We ran r²SCAN+rVV10 on the band of the antisymmetric N-H stretch of hydrogen-bonded NH2 bonded to Al (one mode per cell) at the reacting site after the step N-H* + Hf(NMe2)4 → N-Hf(NMe2)3* + HNMe2 on AlN(10-10), with one NH2 on each top Al and one H on each top N (0.9 nm² cell) (remark: the product may have lower forms) and found that its H···C hydrogen-bond length is 2.60 Å.